Calculated properties

| Crystal | Space group | Functional | G [GPa] | Elastic modulus [GPa] |
|---|---|---|---|---|
| Al2Ti3Se8Br2 | R-3m, #166 | r²SCAN+rVV10 | 12 | 32 |